Calculated properties

With DFT-r2SCAN, we obtain for tetragonal Cu₂EuSb₂ (P4/nmm, No. 129) a net magnetization of 0.00 μB per atom.
With r2SCAN+rVV10, we obtain for trigonal Gd₂H₂IBr₃ (P3m1, No. 156) a basal-plane hole effective mass of 1.5 m_0.
With DFT-HSE06, we obtain for tetragonal Pt₂Pd (I4/mmm, No. 139) a calculated energy gap of 0.00 eV.
With r2SCAN+U, we obtain for orthorhombic CoBaF₅ (P2₁2₁2₁, No. 19) a density of states effective mass for electrons of 29 m_0, a 300 K effective density of conduction-band states NC of 3.9e+21 cm⁻³, a ΔE to next CB (same spin) of 0.00 eV, a mh* of 10 m_0, a density-of-states mass md* for holes of 10 m_0 and a Nv at 300 K of 8e+20 cm⁻³.
With r2SCAN+rVV10 shifted to the HSE06 gap, we obtain for monoclinic SnBiBS₄ (P2₁, No. 4) a calculated absorption onset energy minus bandgap of 0.49 eV, a photon energy hν at the 10 per micron onset of direct absorption of 2.91 eV, an α_dir(589 nm) of 0.00 per μm and a maximum theoretical PV efficiency for a 0.5-micrometer-thick absorber (direct absorption only) of 10.3 %.
Calculations on trigonal Ag₂PdMg₆ (P3̄m1, No. 164) with DFT-r2SCAN yield an average volume of magnesium atoms by Bader partitioning of 8.2 Å³, an average volume of palladium atoms by Bader partitioning of 32.7 Å³ and an average volume of silver atoms by Bader partitioning of 43.0 Å³.
Calculations on triclinic AgIBr (P1̄, No. 2) with r2SCAN+rVV10 yield a hole eff. mass (19° from [011̄]) of 0.39 m_0, a hole eff. mass (11° from [11̄1̄]) of 0.72 m_0 and an effective hole mass along a direction tilted 16° from the normal to the b–c plane of 9.2 m_0.
With r2SCAN+rVV10, we obtain for trigonal MoW₃Te₆Se₂ (P3m1, No. 156) an energy above hull (E_hull) of 42 meV per atom, a cohesive energy (E_coh) of 4.55 eV per atom, a ρ of 8.94 g/cc and a heat of formation with spin-orbit effects included of -0.222 eV per atom.
With DFT-r2SCAN, we obtain for hexagonal InNb₄C₂O (P6̄m2, No. 187) a width of the photon-energy range with hyperbolic dispersion of 0.00 eV and an absorptive part ε2 of the interband dielectric function averaged from 800 to 2500 nm of 38.
With DFT-r2SCAN, we obtain for cubic AgPd₆Ba₁₂ (Im3̄, No. 204) a ΔEf of -0.40 eV per atom.
Calculations on orthorhombic SnLa₃Sb₂ (Immm, No. 71) with r2SCAN+rVV10 yield a Drude plasma energy ħΩ_p of 3.06 eV, a root mean square (RMS) electron velocity on the Fermi surface of 4.72 ×10⁵ m/s, a resistivity–mean free path product (ρλ) of 25.8 ×10⁻¹⁶ Ω m², a minimum plasma frequency of 2.40 eV, a Drude plasma energy (maximum over directions) of 3.42 eV and a resistivity scaling figure of merit ρλ for the best axis of 21.3 ×10⁻¹⁶ Ω m².
With DFT-r2SCAN, we obtain for orthorhombic Ir₆ZrSc₅ (Immm, No. 71) a width of the photon-energy range with hyperbolic dispersion of 0.00 eV and an absorptive part ε2 of the interband dielectric function averaged from 800 to 2500 nm of 35.
With DFT-r2SCAN, we obtain for trigonal GaAgBaF₆ (P312, No. 149) an elastic constant C11 of 83.4 GPa, an elastic constant C12 of 68.4 GPa, an elastic constant C13 of 43.2 GPa, an elastic constant C33 of 55.0 GPa, an elastic constant C44 of 24.4 GPa and an elastic constant C15 of 5.5 GPa.
Calculations on Li2CeS3 (C2/c) with DFT-r2SCAN yield a compression modulus of 46 GPa.
Calculations on hexagonal Ti₃Zr₃SiAs₂ (P6̄2m, No. 189) with DFT-r2SCAN yield an abs(CQ) for As of 4.68 MHz and a highest As NQR frequency of 2.34 MHz.
With DFT-r2SCAN, we obtain for Ba2PtAuAl4 (Amm2) a modulus of rigidity (G) of 30.7 GPa, a modulus of elasticity in tension of 78.3 GPa, a ν of 0.27, a ρ of 6.45 g/cc, a B of 56.2 GPa and an A^U of 1.1.
Calculations on monoclinic C₅H₈O₅ (C2, No. 5) with r2SCAN+rVV10 yield an energy offset between the first and second valence bands of 0.28 eV.
With r2SCAN+rVV10, we obtain for Y5Pd2Te2 (Cmce) a Drude plasma energy ħΩ_p of 1.97 eV, a root mean square (RMS) electron velocity on the Fermi surface of 2.12 ×10⁵ m/s, a resistivity–mean free path product (ρλ) of 30.2 ×10⁻¹⁶ Ω m², a minimum plasma frequency of 1.49 eV, a Drude plasma energy (maximum over directions) of 2.26 eV and a resistivity scaling figure of merit ρλ for the best axis of 24.3 ×10⁻¹⁶ Ω m².
With r2SCAN+rVV10, we obtain for orthorhombic CdK₂Te₂ (Ibam, No. 72) an average volume per atom of 37.4 Å3/atom.
With DFT-r2SCAN, we obtain for orthorhombic PtIr₅V₂ (Amm2, No. 38) a net magnetization of 0.00 μB per atom.
With DFT-r2SCAN, we obtain for BaInGaF6 (P3m1) a mean net atomic charge of Ba from Bader analysis of 1.76 e, a mean net atomic charge of In from Bader analysis of 0.95 e, a mean net atomic charge of Ga from Bader analysis of 2.17 e and a mean net atomic charge of F from Bader analysis of -0.81 e.
Calculations on tetragonal CrTmO₄ (I4₁22, No. 98) with r2SCAN+U yield a Pugh ratio (K/G) of 2.68, a speed of sound (longitudinal) of 6.01 km s⁻¹, a shear sound velocity of 3.00 km s⁻¹, an average speed of sound of 3.36 km s⁻¹, a ΘD of 430 K and a minimum lattice thermal conductivity κ_min of 1.2 W m-1 K-1.
With DFT-r2SCAN, we obtain for tetragonal Pd₉Hf₂Sb (P4/mmm, No. 123) an occupation n_5p per Sb atom of 3.2 and a centre of gravity of the occupied Sb 5p states with respect to the Fermi energy of -4.65 eV.
Calculations on triclinic InI₂Br (P1̄, No. 2) with r2SCAN+rVV10 yield an average volume per atom of 36.6 Å3/atom.
Calculations on monoclinic Ga₂MgBa₂P₄ (C2/m, No. 12) with r2SCAN+SOC yield a valence-band spin splitting of 0.00 meV, a linear-in-k valence-band spin-splitting parameter of 0.00 eV Å, a SOC-induced conduction-band spin splitting of 0.00 meV and a conduction band spin splitting parameter αc of 0.00 eV Å.
With DFT-r2SCAN, we obtain for tetragonal MoVTa₄ (P4/mmm, No. 123) a ρ of 14.2 g/cc.
Calculations on Y5Pd2Sn (I4/mcm) with DFT-r2SCAN yield an average volume of yttrium atoms by Bader partitioning of 19.0 Å³, an average volume of palladium atoms by Bader partitioning of 32.3 Å³ and an average volume of tin atoms by Bader partitioning of 44.8 Å³.
With r2SCAN shifted to the HSE06 gap, we obtain for orthorhombic NpY₂O₆ (Immm, No. 71) a refractive index at 589 nm for light polarized along a of 2.90, a refractive index nb at 589 nm of 2.39 and a refractive index nc at 589 nm of 2.43.
With DFT-r2SCAN, we obtain for monoclinic PtPd₃Sc (C2/m, No. 12) a mean net atomic charge of Sc from Bader analysis of 1.65 e, a mean net atomic charge of Pd from Bader analysis of -0.33 e and a mean net atomic charge of Pt from Bader analysis of -0.67 e.
With DFT-HSE06, we obtain for Co2(OH)3Br (C2/m) a calculated energy gap of 4.30 eV.
With r2SCAN+rVV10 shifted to the HSE06 gap, we obtain for triclinic C₁₄H₁₀O₂N₂Cl₂ (P1̄, No. 2) a calculated absorption onset energy minus bandgap of 0.12 eV, a photon energy hν at the 10 per micron onset of direct absorption of 2.74 eV, an α_dir(589 nm) of 0.00 per μm and a maximum theoretical PV efficiency for a 0.5-micrometer-thick absorber (direct absorption only) of 8.0 %.
Calculations on tetragonal Ga₄IrNi₃ (I4/mmm, No. 139) with DFT-r2SCAN yield an average volume of nickel atoms by Bader partitioning of 12.0 Å³, an average volume of iridium atoms by Bader partitioning of 18.8 Å³ and an average volume of gallium atoms by Bader partitioning of 11.4 Å³.